DFT results

| compound | space group | case | theory | computed band gap [eV] |
|---|---|---|---|---|
| Ge1 Si3 | No. 115 | (001) in-plane biaxial strain of -1.5% | HSE06 hybrid DFT | 0.77 |
| Ge3Si5 | P3m1 | -3% biaxial strain in the (0001) plane, other dimensions held | HSE06 hybrid DFT | 0.69 |
| As2 In4 N1 P1 | No. 6 | uniaxial strain ε = +2.4% along [010] | PBE+D3(BJ) | 0.00 |
| Ge1 Pt2 Si1 | No. 123 | pressurized to 8 GPa | DFT (PBE) | 0.00 |